Computed values

With r2SCAN+rVV10//rev-vdW-DF2, we obtain for the reaction AlH2(CH2CHCH2)* → AlH2* + CH2CHCH2* on Al/Ir-terminated IrAl(110) (remark: the same calculation in rev-vdW-DF2 missed its lab check; a bond is so stretched that an adsorbate may be little more than its pieces; the barrier may be far too high, as the path may not begin at the reactant's lowest pose; an earlier saddle may be higher) an activation barrier relative to the adsorbed reactant of 1.53 eV.
With r2SCAN+rVV10//rev-vdW-DF2, we obtain for *COOH → *CO2 + *H over W(110) (remark: the same calculation in rev-vdW-DF2 missed its lab check) an activation barrier relative to the adsorbed reactant of 0.72 eV.
Calculations on the reaction Al(CH3CH(CH2)CH3)2(Cp)* → Al(CH3CH(CH2)CH3)(Cp)* + CH3CH(CH2)CH3* on Al-terminated Al3Ti(110) with r2SCAN+rVV10//rev-vdW-DF2 (remark: the same calculation in rev-vdW-DF2 missed its lab check; the path may rise further; only an estimate, as no saddle converged) yield an activation barrier relative to the adsorbed reactant of 0.79 eV and a transition-state energy relative to the gas-phase reactant of -0.05 eV.
Calculations on CH2NH* → CH2* + NH* on Si-terminated NiSi2(111) with r2SCAN+rVV10//rev-vdW-DF2 (remark: the same calculation in rev-vdW-DF2 missed its lab check) yield an activation barrier relative to the adsorbed reactant of 1.56 eV and a transition-state energy relative to the gas-phase reactant of -0.01 eV.
With rev-vdW-DF2, we obtain for the reaction Ru(dmbd)(CO)3* → Ru(CH3C(CH)C(CH2)CH3)(CO)3* + H* on Ru(10-15) (dmbd: 2,3-dimethylbutadiene) (remark: this method missed its lab check; it probably has a faster way to split) an activation barrier relative to the adsorbed reactant of 1.26 eV and a transition-state energy relative to the gas-phase reactant of -2.85 eV.
Calculations on the reaction (Cp)* → cyclo[CCHCHCHCH]* + H* on Si-terminated C49-TiSi2(021) (axes a < c < b) with rev-vdW-DF2 (remark: this method missed its lab check) yield an activation barrier relative to the adsorbed reactant of 0.86 eV.
Calculations on the reaction Ir(Me-amd)(CO)2* → Ir(CO)2* + Me-amd* on Si-terminated IrSi(011) (axes b < a < c) (Me-amd: N,N'-dimethylacetamidinate) with optB88-vdW//rev-vdW-DF2 (remark: the same calculation in rev-vdW-DF2 missed its lab check) yield an activation barrier relative to the adsorbed reactant of 0.22 eV and a transition-state energy relative to the gas-phase reactant of -3.20 eV.
With r2SCAN+rVV10//rev-vdW-DF2, we obtain for the dissociation of adsorbed MoNI3 into adsorbed MoNI2 and I on Mo/N-terminated β-Mo2N(001) (remark: the same calculation in rev-vdW-DF2 missed its lab check; the program warned about an electronic state) an activation barrier relative to the adsorbed reactant of 0.04 eV.
Calculations on loss of one F atom from adsorbed TaF2 to the surface, forming TaF* and F*, on Si-terminated TaSi2(10-12) with rev-vdW-DF2 (remark: this method missed its lab check) yield an activation barrier relative to the adsorbed reactant of 0.17 eV.
With rev-vdW-DF2, we obtain for C2H4* → CH2CH* + H* on Al/Ni-terminated NiAl(110) (remark: this method missed its lab check) an activation barrier relative to the adsorbed reactant of 0.90 eV and a transition-state energy relative to the gas-phase reactant of 0.40 eV.
Calculations on *CH3N → *CH3 + *N over Mo(110) with rev-vdW-DF2 (remark: this method missed its lab check) yield an activation barrier relative to the adsorbed reactant of 1.56 eV.
With optB88-vdW//rev-vdW-DF2, we obtain for *CH3CH2CH2CH3 → *CH3CH2CH2CH2 + *H over Rh(111) (remark: the same calculation in rev-vdW-DF2 missed its lab check) an activation barrier relative to the adsorbed reactant of 0.74 eV and a transition-state energy relative to the gas-phase reactant of 0.08 eV.
Calculations on the reaction N2H4* → 2 NH2* on Ir(111) precovered with 1.2 (MeCp) per nm² (1.61 nm² cell) with optB88-vdW//rev-vdW-DF2 (remark: the same calculation in rev-vdW-DF2 missed its lab check on clean surfaces' barriers) yield an activation barrier relative to the adsorbed reactant of 0.30 eV and a reverse Ea relative to isolated adsorbed products of 1.39 eV.
With r2SCAN+rVV10//rev-vdW-DF2, we obtain for the reaction TaCp(NH)(CO)* → TaCpN(CO)* + H* on N-terminated ε-TaN(10-11) (remark: the same calculation in rev-vdW-DF2 missed its lab check) an activation barrier relative to the adsorbed reactant of 1.27 eV.
Calculations on CH2N(CH2)CHCH(ads) → CH2NCH2(ads) + C2H2(ads) on δ-Ni2Si(100) with Ni termination, axes b < a < c with r2SCAN+rVV10//rev-vdW-DF2 (remark: the same calculation in rev-vdW-DF2 missed its lab check) yield an activation barrier relative to the adsorbed reactant of 1.05 eV.
Calculations on the MoSi2(10-11) surface reaction SiHF3* → SiF3* + H* (hexagonal crystal structure, Si-terminated slab) with r2SCAN+rVV10//rev-vdW-DF2 (remark: the same calculation in rev-vdW-DF2 missed its lab check; the saddle is mainly another motion than the bond's breaking) yield an activation barrier relative to the adsorbed reactant of 0.41 eV and a transition-state energy relative to the gas-phase reactant of 0.14 eV.
With r2SCAN+rVV10//rev-vdW-DF2, we obtain for loss of one O atom from adsorbed CH3O to the surface, forming CH3* and O*, on Si-terminated Mo3Si(110) (remark: the same calculation in rev-vdW-DF2 missed its lab check) an activation barrier relative to the adsorbed reactant of 1.76 eV.
Calculations on the reaction SiCl3OC(CH3)(CHC(CH3)(O))* → SiCl2OC(CH3)(CHC(CH3)(O))* + Cl* on Ni/Si-terminated NiSi(111) with r2SCAN+rVV10//rev-vdW-DF2 (remark: the same calculation in rev-vdW-DF2 missed its lab check; a lower, chelated state may have been missed; the saddle is mainly another motion than the bond's breaking) yield an activation barrier relative to the adsorbed reactant of 0.91 eV.
With rev-vdW-DF2, we obtain for *CH3CHI → *CH3CH + *I over Cu(111) (remark: this method missed its lab check) an activation barrier relative to the adsorbed reactant of 0.10 eV.
With optB88-vdW//rev-vdW-DF2, we obtain for the reaction HfCl4* → HfCl3* + Cl* on Si-terminated HfSi(210) (axes b < c < a) (remark: the same calculation in rev-vdW-DF2 missed its lab check) an activation barrier relative to the adsorbed reactant of 0.38 eV and a transition-state energy relative to the gas-phase reactant of -2.33 eV.
With RPBE//rev-vdW-DF2, we obtain for the reaction CoI* → Co* + I* on Si-terminated CoSi2(111) an activation barrier relative to the adsorbed reactant of 0.39 eV.
Calculations on the reaction Hdmap* → dmap* + H* on Ni(111) (Hdmap: 1-dimethylamino-2-propanol, dmap: 1-dimethylamino-2-propoxide) with rev-vdW-DF2 (remark: this method missed its lab check) yield an activation barrier relative to the adsorbed reactant of 0.64 eV and a transition-state energy relative to the gas-phase reactant of -0.45 eV.
Calculations on Al(CH3)2F* → Al(CH3)2* + F* on Al/Co-terminated CoAl(110) with r2SCAN+rVV10//rev-vdW-DF2 (remark: the same calculation in rev-vdW-DF2 missed its lab check; the slab's lower magnetic state isn't used) yield an activation barrier relative to the adsorbed reactant of 0.37 eV and a transition-state energy relative to the gas-phase reactant of -1.00 eV.
With optB88-vdW//rev-vdW-DF2, we obtain for dissociation of adsorbed SiHCl2 into adsorbed SiCl2 and an adsorbed H atom on Si-terminated PtSi(011) (axes b < a < c) (remark: the same calculation in rev-vdW-DF2 missed its lab check) an activation barrier relative to the adsorbed reactant of 0.58 eV.